Computed values

crystal  symmetry  case  measured  functional  result
CoPdSi2  P21  -1.6% biaxial strain in the (001) plane  -  DFT-PBE  longest Co bond length in the first coordination shell 2.919 Å; lattice strain Δd/d0 of the (001) planes 2.377 %
ordered Al0.5In0.5N  No. 166  in the ScInN2 lattice  -  PET-MAD-S 1.6 (machine-learned potential)  elastic stiffness constant C11 174.8 GPa; elastic stiffness constant C12 154.9 GPa; elastic stiffness constant C13 15.32 GPa; elastic stiffness constant C33 341.9 GPa; elastic stiffness constant C44 74.09 GPa
silver metasilicate  No. 11  in the Ag2CO3 lattice  -  DFT-PBEsol  DOS within ~0.4 eV of EF 0.061 states/eV per atom
IrOS  No. 65  -  -  DFT-PBE  formation energy -0.38 eV per atom
PbMnF5  C2/c  -  -  PBE+U  average volume per atom 17.2 Å³ per atom
Ge2Sc2S2Te3  No. 8  at p = 3 GPa  -  WC  average volume per atom 24.0 Å³ per atom
α-cristobalite SiO2  P41212  -  formation enthalpy = -909 kJ/mol (α-cristobalite, 298 K)  DFT-PBEsol  formation energy -2.85 eV per atom
GeSb  Fm-3m  +3% biaxial strain in the (001) plane, other dimensions held  -  RPBE+SOC  average Fermi velocity 13.05 10⁵ m/s
BaMg2Pb2  No. 129  biaxially strained by +1.5% in the (001) plane  -  TPSS  DOS within ~0.2 eV of EF 0.285 states/eV per atom
W3MoO12  P4/mmm  +1% biaxial strain in the (110) plane  -  PET-OMat-S (machine-learned potential)  average volume per atom 14.4 Å³ per atom
Sr2FeSbO6  No. 12  -  -  DFT-r2SCAN  largest local spin magnetic moment μ_spin 4.110 μ_B
TaSiC2  No. 156  +3% biaxial strain parallel to (0001), zero out-of-plane strain  -  DFT-PBEsol  DOS within ~0.4 eV of EF 0.296 states/eV per atom; strain energy 29.69 meV atom⁻¹; half-trace of the in-plane stress tensor (compression negative) 13.00 GPa